a-InGaZnO4 cooled at a rate of 270 × 10¹² K/s, Ga atom (bonded to 5 O at 1.90 to 2.02 Å), pristine, quenched model 6; r2SCAN with semicore states (remark: such values missed their lab check; a learned potential made the glass); nuclear quadrupole coupling constant C_Q of ⁷¹Ga: 20.1 MHz